Simulation summary

With RPBE//r2SCAN+rVV10, we obtain for the reaction SnCl4(g) + H* → SnCl3* + HCl(g) (exchange with a surface group; the two bonds swap partners) at a surface Si atom at a step's edge on stepped Si(001)-2x1:H surface, SB steps, no rebonding at the edge (surface supercell of 4.73 nm²) (remark: not checked against measurements) an E_ads before reaction (negative = bound) of 0.22 eV, a reaction energy after desorption of the gaseous product, relative to the separated reactants of 0.64 eV, an energy of the adsorbed products relative to the separated reactants, before desorption of 0.65 eV and an energy cost of desorbing the gaseous product from the surface of -0.01 eV.